zinc blende SiGe(110), 7.9-Å-thick slab passivated with hydrogen by HSE06 hybrid DFT => computed VBM–CBM gap 1.99 eV; vs measured: Si0.5Ge0.5 (alloy, amorphous): optical gap 1.43 eV (film, hydrogenated a-Si,Ge:H, about 50 at.% Ge, magnetron sputtered, Tauc plot)